crystal	space group	system	functional	remark	result
orthorhombic Zn₄AuIr₂	Cmmm	neutral Zn-site vacancy (11-fold site), cell size N_atoms = 28	PBEsol	-	near-Fermi-level density of states (DOS, window half-width ≈ 0.4 eV) 0.389 states/eV per atom
tetragonal Al₂PtHf₂	P4/mbm	neutral Pt self-interstitial, cell size N_atoms = 40	LAK	-	near-Fermi-level density of states (DOS, window half-width ≈ 0.4 eV) 0.282 states/eV per atom
Li2IrBr5Cl	P1	-	r²SCAN+D3(BJ)	-	near-Fermi-level density of states (DOS, window half-width ≈ 0.4 eV) 0.651 states/eV per atom; enthalpy of mixing ΔH_mix from the R3̄ end members Li₂IrCl₆ and Li₂IrBr₆ 1.702 meV atom⁻¹
tetragonal Al₃Ir₂Mn	P4/mmm	Pb substitutional on Al (8-fold site), substituted fraction x = 1/12	PBEsol	doubtful: it relaxed to a cell whose proportions differ from the given one's by over 8%	near-Fermi-level density of states (DOS, window half-width ≈ 0.4 eV) 0.465 states/eV per atom; electron spin polarization in an energy window around EF -57.64 %; net μ_spin per cell 5.27 μ_B; highest spin moment of any atom 1.401 μ_B